Computed values

Within hybrid DFT (HSE06), Ru on Si's site in 4H-SiC (space group P63mc) (on the 2b site with 4 C neighbours at a mean 1.89 Å) is found to have a Ru–C nearest-neighbour bond length for charge +1 of 1.95 Å, a Ru dopant offset from the lattice site at q = +1 of 0.02 Å, a Ru–C nearest-neighbour bond length for charge 0 of 1.96 Å, a Ru dopant offset from the lattice site at q = 0 of 0.01 Å, a Ru–C nearest-neighbour bond length for charge -1 of 2.00 Å and a Ru dopant offset from the lattice site at q = -1 of 0.02 Å.